Q: What does rev-vdW-DF2 give for solid Sn(C7H11N2)2 (C7H11N2 has SMILES CN(C)Cc1ccc[n-]1) (P21/c phase, molecular solid, 4 formula units in each primitive cell)?
A: The lowest non-acoustic phonon frequency at the Gamma point is 19 cm⁻¹.